DFT results

- ferroelectric lithium niobate [R3c, #161], -1.5% biaxial strain in the (10-10) plane: DFT (LDA) E(ε) − E(0) 3.963 meV atom⁻¹, average in-plane stress (tensile positive) -4.220 GPa
- CrB-type NdGa, -1% biaxial strain in the (010) plane: PET-OMat-S (machine-learned potential) E(ε) − E(0) 1.400 meV atom⁻¹, average in-plane stress (tensile positive) -0.838 GPa
- CdMn₂ZnTe₄ [Cm, #8], -2% biaxial strain in the (001) plane: MACE-MPA-0 (machine-learned potential) E(ε) − E(0) 3.890 meV atom⁻¹, average in-plane stress (tensile positive) -0.945 GPa
- hexagonal cadmium telluride [P6₃mc, #186], +1.6% biaxial strain in the (0001) plane, other dimensions held: DFT-PBEsol E(ε) − E(0) 4.601 meV atom⁻¹, average in-plane stress (tensile positive) 1.437 GPa
- SiGe [P3m1, #156], +0.75% biaxial strain in the (0001) plane: DFT-PBEsol E(ε) − E(0) 1.448 meV atom⁻¹, average in-plane stress (tensile positive) 1.424 GPa
- Al₂SeS [P-6m2, #187], +0.75% biaxial strain in the (0001) plane: PBE+D3(BJ) E(ε) − E(0) 0.943 meV atom⁻¹, average in-plane stress (tensile positive) 0.912 GPa
- BiSb₃Se₂Te₄ [R3m, #160], -4.5% biaxial strain in the (0001) plane: PET-OMat-S+D3(BJ) (machine-learned potential) E(ε) − E(0) 23.84 meV atom⁻¹, average in-plane stress (tensile positive) -2.901 GPa
- Pb₂ZrHfO₆ [Pmm2, #25], -1% biaxial strain in the (001) plane: DFT-PBEsol E(ε) − E(0) 2.320 meV atom⁻¹, average in-plane stress (tensile positive) -2.392 GPa
- CuAl₃ [R-3m, #166], +0.5% biaxial strain in the (11-20) plane: EAM (force field) E(ε) − E(0) 0.479 meV atom⁻¹, average in-plane stress (tensile positive) 1.065 GPa
- orthorhombic LaInO3 [Pnma], +1.5% uniaxial strain along [010], other dimensions held: MACE-MPA-0 (machine-learned potential) E(ε) − E(0) 1.839 meV atom⁻¹, uniaxial stress σ (positive in tension) 2.647 GPa
- TiSiC₂ [P3m1, #156], +3.6% biaxial strain in the (0001) plane, other dimensions held: PET-OMAD-S+D3(BJ) (machine-learned potential) E(ε) − E(0) 37.58 meV atom⁻¹, average in-plane stress (tensile positive) 13.63 GPa
- Ta₃VN₄O₄ [Cm, #8], +3% uniaxial strain along [010]: SevenNet-l3i5+D3(BJ) (machine-learned potential) E(ε) − E(0) 9.123 meV atom⁻¹, uniaxial stress σ (positive in tension) 7.399 GPa
- MgCdZn2S4 [Amm2], +2.4% biaxial strain in the (010) plane: PET-OMat-S (machine-learned potential) E(ε) − E(0) 8.912 meV atom⁻¹, average in-plane stress (tensile positive) 2.615 GPa
- zinc-blende InAs [F-43m], -1.5% uniaxial strain along [111]: PET-OMat-S+D3(BJ) (machine-learned potential) E(ε) − E(0) 1.761 meV atom⁻¹, uniaxial stress σ (positive in tension) -1.288 GPa
- WHfS₄ [P-6m2, #187], +1.6% biaxial strain in the (0001) plane: rev-vdW-DF2 E(ε) − E(0) 7.056 meV atom⁻¹, average in-plane stress (tensile positive) 3.647 GPa
- TaW [Cmmm], +3% uniaxial strain along [010]: SevenNet-0 (machine-learned potential) E(ε) − E(0) 7.010 meV atom⁻¹, uniaxial stress σ (positive in tension) 4.339 GPa
- VAsO5 [Pmn21], -0.75% biaxial strain in the (001) plane: PET-OMat-S+D3(BJ) (machine-learned potential) E(ε) − E(0) 0.348 meV atom⁻¹, average in-plane stress (tensile positive) -0.591 GPa
- AlIn₃O₆ [R3, #146], -3% biaxial strain in the (10-10) plane: DFT-PBE E(ε) − E(0) 18.83 meV atom⁻¹, average in-plane stress (tensile positive) -8.316 GPa
- Al₅As₄Sb [R3m, #160], +1.6% uniaxial strain along [0001], other dimensions held: GFN1-xTB (tight binding) E(ε) − E(0) 2.090 meV atom⁻¹, uniaxial stress σ (positive in tension) 1.807 GPa
- 2H-tin disulfide [P-3m1, #164], -1.2% biaxial strain in the (0001) plane: r2SCAN+D3(BJ) E(ε) − E(0) 3.611 meV atom⁻¹, average in-plane stress (tensile positive) -2.063 GPa
- Fe₆CoNi [Amm2, #38], +1% biaxial strain in the (001) plane, other dimensions held: PET-OMat-S (machine-learned potential) E(ε) − E(0) 2.766 meV atom⁻¹, average in-plane stress (tensile positive) 3.802 GPa
- 2H-copper indium oxide [P6₃/mmc, #194], +1.6% biaxial strain in the (11-20) plane: DFT-PBEsol E(ε) − E(0) 5.613 meV atom⁻¹, average in-plane stress (tensile positive) 4.180 GPa
- Ge2CO2 [I-4m2], -1% biaxial strain in the (001) plane: PBE+D3(BJ) E(ε) − E(0) 2.176 meV atom⁻¹, average in-plane stress (tensile positive) -2.810 GPa
- Cs2SnI6 [Fm-3m], +1% biaxial strain in the (110) plane, other dimensions held: MACE-MPA-0 (machine-learned potential) E(ε) − E(0) 0.597 meV atom⁻¹, average in-plane stress (tensile positive) 0.192 GPa
- 3C-SiC [F-43m], +1.2% shear strain between [001] and [110]: Tersoff (force field) E(ε) − E(0) 1.116 meV atom⁻¹, shear stress 2.876 GPa
- Ga4PAsSb2 [Cm], -0.8% biaxial strain in the (001) plane: DFT-PBEsol E(ε) − E(0) 1.183 meV atom⁻¹, average in-plane stress (tensile positive) -0.965 GPa
- Ge2Si3C5 [P3m1], +3% biaxial strain in the (0001) plane: PET-OMat-S (machine-learned potential) E(ε) − E(0) 29.95 meV atom⁻¹, average in-plane stress (tensile positive) 13.39 GPa
- LaBiAl2O6 [I-42m], -0.75% biaxial strain in the (001) plane: CHGNet 0.3.0 (machine-learned potential) E(ε) − E(0) 1.184 meV atom⁻¹, average in-plane stress (tensile positive) -2.283 GPa
- TiSn₂S₆ [P-3m1, #164], +0.8% biaxial strain in the (0001) plane: CHGNet 0.3.0+D3(BJ) (machine-learned potential) E(ε) − E(0) 0.915 meV atom⁻¹, average in-plane stress (tensile positive) 0.777 GPa
- InGa₃N₄ [Amm2, #38], -1.5% biaxial strain in the (010) plane, other dimensions held: GFN1-xTB (tight binding) E(ε) − E(0) 4.284 meV atom⁻¹, average in-plane stress (tensile positive) -3.459 GPa
- Ti5Mo2C3N4 [Cm], +3% biaxial strain in the (001) plane, other dimensions held: DFT-PBEsol (remark: doubtful) E(ε) − E(0) 34.32 meV atom⁻¹
- Sn₄Ge₂HfSiO₁₆ [Fmmm, #69], +1.2% shear strain between [001] and [010]: PET-OMat-S+D3(BJ) (machine-learned potential) E(ε) − E(0) 0.257 meV atom⁻¹, shear stress 0.605 GPa